Calculated properties

Calculations on a neutral Ta-on-Ru antisite in Ta3NbW2Ru2 [Pmm2] (32-atom cell, from the pure elements) with PET-MAD-S 1.6 (machine-learned potential) yield an energy of formation of 0.86 eV.

Calculations on a neutral boron interstitial in cubic Cu$_6$InO$_8$Cl [#225] (pure-element reservoirs, 32-atom supercell) with HSE (remark: doubtful: it includes the strain energy of another functional's geometry) yield an energy of formation of -3.73 eV.

Calculations on a neutral Ba vacancy in BaMg11Zn [C2/m] (52-atom cell, from the pure elements) with r²SCAN yield an energy of formation of 2.80 eV.

With PET-OMat-S (machine-learned potential), we obtain for a neutral ruthenium-on-titanium antisite in hexagonal Ti$_3$Ru$_2$Sn$_3$ [#189] (pure-element reservoirs, 24-atom supercell) an energy of formation of 1.51 eV.

Calculations on a neutral Si interstitial in Zn2Si3O8 [C2/m] (39-atom cell, from the pure elements) with GGA-PBEsol yield an energy of formation of 1.68 eV.

Calculations on a neutral sulfur vacancy (site 1 of 4) in trigonal TaSn$_3$S$_8$ [#164] (pure-element reservoirs, 36-atom supercell) with PET-OMAD-S (machine-learned potential) (remark: doubtful: it includes the strain energy of another functional's geometry) yield an energy of formation of 2.29 eV.

With r²SCAN, we obtain for a neutral arsenic vacancy (next to 2 Al and 2 Ga) in monoclinic ordered Ga$_{0.75}$Al$_{0.25}$P$_{0.25}$As$_{0.75}$ [#7] (pure-element reservoirs, 32-atom supercell) an energy of formation of 2.78 eV.

With HSE, we obtain for a neutral bismuth-on-selenium antisite (site 1 of 2) in orthorhombic Sc$_4$BiSe$_3$ [#47] (pure-element reservoirs, 32-atom supercell) (remark: doubtful: it includes the strain energy of another functional's geometry) an energy of formation of 2.06 eV.

With rev-vdW-DF2, we obtain for a neutral Hg-on-Se antisite (site 4 of 5) in Hg3Zn2Se5 [Cm] (30-atom cell, from the pure elements) (remark: doubtful: it includes the strain energy of another functional's geometry) an energy of formation of 1.29 eV.

Calculations on a neutral titanium vacancy in rhombohedral Mg$_2$ScTi$_3$S$_8$ [#166] (pure-element reservoirs, 28-atom supercell) with PET-OMat-S (machine-learned potential) yield an energy of formation of 3.45 eV.

Calculations on a neutral Te vacancy (site 4 of 5) in Zn6SeTe5 [Pm] (24-atom cell, from the pure elements) with GGA-PBEsol yield an energy of formation of 3.30 eV.

With HSE, we obtain for a neutral aluminum interstitial in rhombohedral Zn$_{13}$Al$_2$ [#166] (30-atom host supercell, Al-rich regime) (remark: doubtful: it includes the strain energy of another functional's geometry) an energy of formation of 0.72 eV.